Calculated properties

[r2SCAN+rVV10] orthorhombic Zn2BaSi2O7 (space group Cmcm), (110) surface, atoms: as cut: ionisation energy I at the semilocal level = 7.88 eV, semilocal electron affinity χ = E_vac − E_C = 3.93 eV
[r2SCAN+rVV10] orthorhombic Cd2HgSe2S (space group Cmc2_1), (110) surface, atoms: as cut: ionisation energy I at the semilocal level = 5.44 eV, semilocal electron affinity χ = E_vac − E_C = 4.78 eV
[r2SCAN+rVV10] orthorhombic Ti2PbO6 (space group Pbcn), (311) surface, against: TiO2 (remark: about 0.6 eV less on a face of like energy): ionisation energy I at the semilocal level = 7.81 eV, semilocal electron affinity χ = E_vac − E_C = 5.51 eV
[r2SCAN+rVV10] orthorhombic Ag(C5H5N)(SCN) (space group P2_12_12_1), (102) surface, atoms: as cut: ionisation energy I at the semilocal level = 4.90 eV, semilocal electron affinity χ = E_vac − E_C = 2.33 eV
[r2SCAN+rVV10] monoclinic SnLiRbO2 (space group C2/m), (001) surface, atoms: as cut: ionisation energy I at the semilocal level = 1.52 eV, semilocal electron affinity χ = E_vac − E_C = -0.34 eV
[r2SCAN+rVV10] ZnAl2O4 spinel (space group Fd-3m), (100) surface: ionisation energy I at the semilocal level = 6.56 eV, semilocal electron affinity χ = E_vac − E_C = 1.79 eV
[r2SCAN+U+rVV10] rhombohedral CrMn2SbO6 (space group R3), (11-20) surface (remark: from the mean of two faces 0.4 eV apart): ionisation energy I at the semilocal level = 6.11 eV, semilocal electron affinity χ = E_vac − E_C = 3.96 eV
[r2SCAN+rVV10] Er3CuSnS7 (space group P63), (10-10) surface, atoms: as cut (remark: 4f levels left out): ionisation energy I at the semilocal level = 5.65 eV, semilocal electron affinity χ = E_vac − E_C = 3.85 eV
[r2SCAN+rVV10] orthorhombic Sr4Ba3O7 (space group Immm), (107) surface, atoms: as cut: ionisation energy I at the semilocal level = 3.86 eV, semilocal electron affinity χ = E_vac − E_C = 1.06 eV
[r2SCAN+rVV10] monoclinic MgCu2GeTe3S (space group Cm), (130) surface, against: water: ionisation energy I at the semilocal level = 4.93 eV, semilocal electron affinity χ = E_vac − E_C = 4.30 eV
[r2SCAN+rVV10] monoclinic Ga2BaAs2 (space group P2_1/c), (121) surface: ionisation energy I at the semilocal level = 4.04 eV, semilocal electron affinity χ = E_vac − E_C = 2.55 eV
[r2SCAN+rVV10] monoclinic NbLi2OF5 (space group Cm), (10-1) surface, against: InP: ionisation energy I at the semilocal level = 9.40 eV, semilocal electron affinity χ = E_vac − E_C = 4.63 eV
[r2SCAN+rVV10] tetragonal HgK2O2 (space group I4/mmm), (001) surface: ionisation energy I at the semilocal level = 3.26 eV, semilocal electron affinity χ = E_vac − E_C = 0.86 eV
[r2SCAN+rVV10] tetragonal Pb2IBrF2 (space group P4/nmm), (001) surface: ionisation energy I at the semilocal level = 6.70 eV, semilocal electron affinity χ = E_vac − E_C = 4.38 eV
[r2SCAN meta-GGA] chernovite-(Y) (YAsO4), (100) surface, atoms: as cut, against: GaAs: ionisation energy I at the semilocal level = 8.01 eV, semilocal electron affinity χ = E_vac − E_C = 3.07 eV
[r2SCAN+rVV10] tetragonal Zr3CaSr2O9 (space group P4/mmm), (110) surface, atoms: as cut: ionisation energy I at the semilocal level = 8.53 eV, semilocal electron affinity χ = E_vac − E_C = 4.63 eV